amorphous 22.7In₂O₃–41.7SnO₂–35.6ZnO (mol%)
functional: r2SCAN+rVV10
remark: a learned potential made the glass
specific heat capacity in the harmonic approximation at 500 K: 0.452 kJ/(kg K)
specific heat capacity in the harmonic approximation at 600 K: 0.465 kJ/(kg K)

amorphous Ta74Zr26 oxide
functional: r2SCAN+rVV10
remark: a learned potential made the glass
specific heat capacity in the harmonic approximation at 500 K: 0.379 kJ/(kg K)
specific heat capacity in the harmonic approximation at 600 K: 0.393 kJ/(kg K)

a-Ge₂₃Se₄₆S₃₁
functional: r2SCAN+rVV10
remark: a learned potential made the glass
specific heat capacity in the harmonic approximation at 500 K: 0.383 kJ/(kg K)
specific heat capacity in the harmonic approximation at 600 K: 0.387 kJ/(kg K)

amorphous Fe66B24Si10
functional: r²SCAN
remark: a learned potential made the glass
specific heat capacity in the harmonic approximation at 500 K: 0.549 kJ/(kg K)
specific heat capacity in the harmonic approximation at 600 K: 0.561 kJ/(kg K)